* surface reaction Mo(CO)6* → Mo(CO)5* + CO* over Si-terminated tetragonal MoSi2(112) pre-covered by 4.8 H atoms per square nanometre, supercell area of 1.65 nm²: harmonic transition-state theory on r2SCAN+rVV10//rev-vdW-DF2 (remark: the same calculation in rev-vdW-DF2 missed its lab check on clean surfaces' barriers; may be too fast, as any rise to the separated fragments isn't counted) log10 of the forward rate constant in s⁻¹ at 200 °C 3.3, log10 of the forward rate constant in s⁻¹ at 300 °C 4.6, log10 of the forward rate constant in s⁻¹ at 400 °C 5.6
* ZnO (P63mc) with La on 1.39% of the Zn sites (5.9×10²⁰ cm⁻³), periodic array of neutral dopants, at the undoped r2SCAN lattice, no spin-orbit coupling: r²SCAN (remark: not checked against measurements) valence-band shift ΔEv relative to the undoped crystal, aligned at the host cores -0.006 eV, retained spectral weight at the valence band maximum (VBM) 95 %, La contribution to the valence band maximum 0.0 %, host-core-aligned shift of the conduction band minimum (CBM) with doping 0.026 eV, retained spectral weight at the conduction band minimum (CBM) 96 %, La character of the CBM 0.5 %
* AlOs (Pm-3m, #221), V_Al–Br complex: r2SCAN+rVV10 on rescaled r2SCAN geometries (remark: not checked against measurements; the small cell strains the interstitial, raising its energy; the lone vacancy reconstructs, with one Os atom moved from its own site to a site of Al) log10 of the vacancy concentration per host atom required to trap 50% of the Br at 100 °C -82.2, log10 of the vacancy concentration per host atom required to trap 50% of the Br at 400 °C -45.5, log10 of the vacancy concentration per host atom required to trap 50% of the Br at 800 °C -28.5
* wurtzite AlN (P63mc), B on Al's site next to Li on Al's site, charge 0, spin 1, about C1 symmetry, nucleus: Al with 4 N at 1.87 to 1.91 Å, 3.03 Å from the atom with the most spin: HSE (remark: the isotropic part lacks core polarization) principal ²⁷Al hyperfine coupling of smallest magnitude -13.0 MHz, aluminum-27 A-tensor principal value ranked second by magnitude -14.5 MHz, largest-magnitude principal value of the ²⁷Al hyperfine tensor -14.8 MHz
* hydroxylated α-Al2O3(0001) (15.3 bridging OH/nm²), O atom (in a molecule with no bond to the surface; bonded to C; accepting 2 H bonds from O) of intact adsorbed butanal, surface coverage 0.73 nm⁻²: r2SCAN on r2SCAN+rVV10 geometries net Bader charge of the oxygen atom in the ground state -1.19 e
* the reactant complex of the gas-phase insertion MoI4 + SiH2 → Mo(SiH2I)I3, triplet: ωB97X-D3(BJ) entropy with respect to the infinitely separated reactants (298 K, 1 bar) -141.5 J/(mol K), Mo–H distance for the extra bond between the two reactants 1.89 Å, Mayer bond order (MBO) of the additional Mo–H bond linking the reactants 0.35, Hirshfeld charge of the first reactant fragment 0.12 e, excess of spin-up over spin-down electrons on the first reactant's atoms 1.97
* the gas-phase silylation Cu(iPr-amd) + Si2Cl6 → Cu(SiCl3) + SiCl3N(C(CH3)(NCH(CH3)2))(CH(CH3)2), iPr-amd: N,N'-diisopropylacetamidinate: PW6B95-D3(BJ)//ωB97X-D3(BJ) (remark: not checked against measurements) enthalpy of reaction at 298 K -106.2 kJ mol⁻¹
* C-type Y2O3, yttrium-site zinc, charge -2, spin 1/2, on the Y site with 6 O at a mean 2.28 Å, about C1 symmetry, nucleus: O with 4 Y at 2.22 to 2.29 Å, 3.67 Å from the atom with the most spin: r2SCAN on HSE06 geometries (remark: this charge is never the stable one) nuclear quadrupole coupling constant of ¹⁷O -0.95 MHz, Voronoi spin population of the atom 0.055 electrons
* clean Ta(110) surface, band of the skeletal bend at CH bonded to two C and two Ta (mixed with the skeletal bend at Ta bonded to two C and 10 Ta; the higher in wavenumber of 2 such; one mode per cell) at the reacting site after the step RuCp2 → Ru(C5H5)* + C5H5*, 1.2 nm² surface cell: rev-vdW-DF2 (remark: such values missed their lab check in r2SCAN+rVV10; the product may have lower forms) wave number (harmonic) 666 cm^-1
* C (Fd-3m), interstitial vanadium (V, which isn't a vacancy), in the lowest form on its migration path: GGA-PBEsol (remark: the same calculation in r2SCAN missed its lab check) minimum eigenvalue of the elastic dipole tensor P(q = +1), electron chemical potential at the VBM (positive for a defect that expands the host) 20.9 eV, middle of the three eigenvalues of the elastic dipole P, charge state q = +1, Fermi level pinned at the VBM, P > 0 for expansion 20.9 eV, largest eigenvalue of the defect force-dipole tensor at charge +1, with the Fermi level at the valence band edge (positive when the defect expands the lattice) 110.6 eV
* NiSi (Pnma, #62), interstitial phosphorus atom, non-ground-state site, P on an Si site plus one Si antisite on the Ni sublattice, CN 5 Ni / 2 Si, host Ni displaced, d = 0.29 Å to nearest ideal Si site: r2SCAN+rVV10 on rescaled r2SCAN geometries (remark: not checked against measurements; the lowest interstitial has a host atom off its site, which may take a high barrier to reach) energy relative to r2SCAN's most stable site (P next to 5 Ni and 2 Si, one Si atom moved onto a site of Ni, host Ni displaced off the lattice sites), without zero-point energy 0.15 eV
* an O vacancy with added 2 H near the interface of amorphous HfO2 on amorphous SiO2, 5.5 Å into the amorphous HfO2 from interface 1: HSE (remark: one site in one model; not checked against measurements) BE (positive if bound) vs. 2 separate interstitial H 3.8 Å into a-HfO2, EF set at the a-HfO2 CBM -0.64 eV
* Si, boron on a lattice site adjacent to selenium on a lattice site, ground-state configuration in each charge state: HSE formation enthalpy change ΔHf of the defect (q = +1, EF = E_VBM) at -1.5% hydrostatic volumetric strain -108 meV, formation enthalpy change ΔHf of the defect (q = +1, EF = E_VBM) at +1.5% hydrostatic volumetric strain 97 meV, ΔEf at -2% biaxial strain in the (001) plane, lowest-energy defect orientation, q = +1, EF = E_VBM -96 meV, ΔEf at +2% biaxial strain in the (001) plane, lowest-energy defect orientation, q = +1, EF = E_VBM 312 meV, ΔE_form (-1% strain, uniaxial stress ∥ [110], q = +1, EF at VBM, most stable orientation) 22 meV, ΔE_form (+1% strain, uniaxial stress ∥ [110], q = +1, EF at VBM, most stable orientation) 64 meV
* CH3CH(CH3)OH adsorbed on the (111) face of rhodium with an existing adlayer of 1.9 acac/nm², 1.57 nm² cell, acac: acetylacetonate: RPBE//rev-vdW-DF2 (remark: the same calculation in rev-vdW-DF2 missed its lab check on clean surfaces; the clean surface's cell may differ in width) adsorption energy penalty vs. the clean surface (positive = weaker binding) 0.22 eV
* a-InGaO (In:Ga = 1:5), O atom (neighbours Ga at 1.90 Å (which has 4 O), Ga at 1.93 Å (4 O), Ga at 2.12 Å (5 O), In at 2.20 Å (6 O)), pristine structure from quench run 7, 1 eV line broadening, absolute energy scale set by the measured peak of ZnO: LAK with a full core hole on r2SCAN geometries (remark: such values missed their lab check; a learned potential made the glass) oxygen K-edge photoabsorption onset (defined by σ reaching 0.25 Mb) 532.95 eV, centroid energy of the O K-edge absorption spectrum between 528 and 548 eV 538.71 eV, O K-edge XANES peak energy (peak 1 of 2) 534.5 eV, absorption peak position E_peak at the O K edge (peak 2 of 2) 536.9 eV
* Ir (Fm-3m, #225), brittle cleavage on a (111) plane containing an interstitial carbon layer, carbon sheet concentration 3.91/nm², equivalent to 1 in every 4 primitive planar cells, neutral supercell, split at an interlayer distance of 2.22 Å: r²SCAN unrelaxed cleavage energy at full separation 4.023 J/m²